First-principles data

crystal	system	method	result
gaseous Pb(OH)3⁻	singlet, anion of: trihydroxolead	ωB97X-D3(BJ)	r(Pb-O) (center to ligand) 2.175 angstrom; oxygen–lead–oxygen angle 92 °
gaseous PbO⁺	doublet, cation of: lead monoxide	ωB97X-D3(BJ)	Pb–O distance 2.062 angstrom